Computed values

An O atom (bonded to 1 In, 2 Ga and 1 Zn; 2.71 Å from the defect) at an O vacancy holding one H (charge -1; as H on metal; the missing O was bonded to 2 In and 1 Ga; nearest metals In at 1.9 Å, In at 2.5 Å, Ga at 3.1 Å, Ga at 3.7 Å and Ga at 3.8 Å) in amorphous InGaZnO4 was studied in LAK on r2SCAN geometries (remark: such values missed their lab check; a learned potential made the glass; it may ionize in a larger cell; metals trap two of the electrons, and in HSE06 such forms are almost never as stable as charge +1), where its NQCC C_Q for ¹⁷O equals 3.10 MHz.